Task: estimate the DFT (PBE) result for InGaAl₂O₆ in No. 8.
Answer: mean electron mass 0.28 electron masses

Q: What does GLLB-SC give for Bi4SeS3I4 in Pm?
A: The mean electron mass is 0.42 electron masses.

Q: What does DFT (r2SCAN) give for SnGe2O6 in C2/c?
A: The mean electron mass is 0.34 electron masses.

Q: What does DFT (r2SCAN) give for ordered MoS₁.₅Se₀.₅ in No. 10 (remark: doubtful)?
A: The mean electron mass is 0.70 electron masses.

Task: estimate the DFT (r2SCAN) result for TiSi₃O₈ in No. 156 (remark: doubtful).
Answer: mean electron mass 4.90 electron masses

Task: estimate the DFT (r2SCAN) result for ScIn₅Y₂N₈ in No. 6.
Answer: mean electron mass 0.15 electron masses

Q: What does r2SCAN+rVV10 give for ordered Cd₀.₂Zn₀.₈Se in No. 8?
A: The mean electron mass is 0.12 electron masses.

Q: What does DFT (PBE) give for KLaTi₂O₆ in No. 225?
A: The mean electron mass is 0.58 electron masses.

Task: estimate the DFT (PBE) result for Ag₂TaNbO₆ in No. 5.
Answer: mean electron mass 0.74 electron masses

Task: estimate the DFT (r2SCAN) result for ordered Mg₀.₆Zn₀.₄O in No. 12.
Answer: mean electron mass 0.31 electron masses

Task: estimate the rev-vdW-DF2 result for a sheet of alpha-MoO3 in Pnma (2 layers).
Answer: mean electron mass 0.61 electron masses

Q: What does PBE+D3(BJ) give for a two-dimensional crystal of Hf₃ZrN₄Cl₄ in No. 8 (1L)?
A: The mean electron mass is 0.62 electron masses.

Q: What does DFT (r2SCAN) give for SnHfGe₂O₈ in No. 3?
A: The mean electron mass is 0.31 electron masses.

Task: estimate the DFT (r2SCAN) result for Pb2AlTaO6 in Fm-3m.
Answer: mean electron mass 0.28 electron masses

Q: What does rVV10 give for a two-dimensional crystal of CdCl₂ in No. 166 (2 layers thick)?
A: The mean electron mass is 0.39 electron masses.

Task: estimate the DFT (PBEsol) result for In₂GeSiO₇ in No. 8.
Answer: mean electron mass 0.30 electron masses

Q: What does DFT (PBE) give for MgCdZn₃O₅ in No. 8?
A: The mean electron mass is 0.17 electron masses.

Q: What does DFT (r2SCAN) give for Al2GaTe2S2 in Pm?
A: The mean electron mass is 0.70 electron masses.

Q: What does rev-vdW-DF2 give for a two-dimensional crystal of ordered SnS₀.₅Se₀.₅ in No. 38 (4 layers thick) (remark: doubtful)?
A: The mean electron mass is 0.09 electron masses.

Q: What does DFT (PBE) give for In₃Al₃SbP₂As₃ in No. 157?
A: The mean electron mass is 0.06 electron masses.

Task: estimate the DFT (r2SCAN) result for YBi₃Cl₁₂ in No. 229.
Answer: mean electron mass 0.27 electron masses

Q: What does PBE+D3 give for BiSbI₆ in No. 146?
A: The mean electron mass is 0.50 electron masses.

Q: What does DFT (PBEsol) give for ScInAlGaO6 in R3?
A: The mean electron mass is 0.33 electron masses.

Q: What does DFT (PBE) give for InGaAl₄N₆ in No. 8?
A: The mean electron mass is 0.25 electron masses.